Simulation summary

| Formula | Symmetry | System | Functional | Remark | Result | experiment |
|---|---|---|---|---|---|---|
| CuMn(CO$_3$)$_2$ | P$\bar{1}$ | start: r²SCAN | DFT (r2SCAN) | - | energy gap E$_g$ of the r²SCAN calculation used as input to G₀W₀ 0.54 eV | - |
| V$_2$ZnC MAX phase | - | - | PBE | - | calculated energy band gap 0.00 eV | - |
| Y12Os2Cu2Ag3 | Immm | - | r²SCAN | - | net magnetization 0.00 μB per atom | - |
| α-NaAlO$_2$ | R$\bar{3}$m | - | PBEsol | - | ρ 3.59 g cm⁻³ | density = 3.61 g/cm³ (α-NaFeO2 type, high-pressure form, synthesised at 110 kbar and 900 C) |
| cesium copper oxide CsCuO$_2$ | Cmcm | - | r²SCAN | - | ρ 4.33 g cm⁻³; energy above the convex hull of competing phases -82 meV/atom; cohesive energy 3.71 eV atom⁻¹ | - |
| Ba$_2$Eu$_2$ON$_2$ | I4/mmm | - | r2SCAN+rVV10 | the magnetic order is undecided | net magnetization 1.93 μB per atom | - |
| CoMnO3(OH) | Pm | - | r2SCAN+U | - | calculated energy band gap 1.42 eV | - |
| V$_3$Ni$_3$Sb$_2$Te | P3m1 | - | r²SCAN | - | E$_{form}$ -0.18 eV atom⁻¹ | - |
| ScNi2Al | Fm-3m | - | PBE | - | V/N 13.9 Å³/atom | - |
| copper titanium tin sulfide CuTiSnS$_4$ | Imma | - | PBE | - | E$_{form}$ -0.76 eV atom⁻¹ | - |
| NaNb(BO3)2 | P-31c | - | r²SCAN | - | ρ 3.49 g cm⁻³; energy above the convex hull of competing phases 36 meV/atom; cohesive energy 6.33 eV atom⁻¹ | - |
| aluminum chromium selenide Al$_2$CrSe$_4$ | I4/m | - | r²SCAN | - | ρ 3.97 g cm⁻³; energy above the convex hull of competing phases 47 meV/atom; cohesive energy 3.86 eV atom⁻¹ | - |
| cobalt zirconium fluoride CoZrF$_6$ | P$\bar{1}$ | - | r2SCAN+U | - | net magnetization 0.00 μB per atom | - |
| lithium barium telluride Li$_2$BaTe$_2$ | P$\bar{3}$m1 | - | r²SCAN | - | net magnetization 0.00 μB per atom | - |
| manganese fluoride Mn$_2$F$_5$ | P2$_1$ | - | r2SCAN+U | - | E$_{form}$ -2.85 eV atom⁻¹ | - |
| W6Co16Si7 | Fm-3m | - | r²SCAN | - | ferromagnetic stabilization energy relative to the lowest competing magnetic order -14 meV per magnetic atom | - |
| half-Heusler LaPtBi | F-43m | - | the RPA on formation and cohesion (on PBEsol's orbitals) | - | E$_f$ (RPA) -1.08 eV atom⁻¹ | - |
| manganese nickel phosphide MnNiP | P4/nmm | - | PBE | - | V/N 11.8 Å³/atom | - |
| cristobalite-type BPO$_4$ | - | - | HSE06 | - | calculated energy band gap 9.60 eV | - |
| CsKAu2 | C2/c | - | r²SCAN | - | E$_{form}$ -0.33 eV atom⁻¹ | - |
| strontium magnesium bromide SrMg$_2$Br$_6$ | R$\bar{3}$ | - | HSE06+D3 | - | calculated energy band gap 5.42 eV | - |
| barium copper oxide BaCu$_2$O$_2$ | I4$_1$/amd | - | r2SCANh | - | net magnetization 0.00 μB per atom | - |
| strontium copper zinc phosphide Sr$_3$Cu$_2$Zn$_2$P$_4$ | P$\bar{3}$m1 | - | r2SCAN+rVV10 | - | calculated energy band gap 0.08 eV | - |
| barium iron zirconium oxide Ba$_4$Fe$_3$ZrO$_{12}$ | Im$\bar{3}$ | - | r²SCAN | - | V/N 13.0 Å³/atom | - |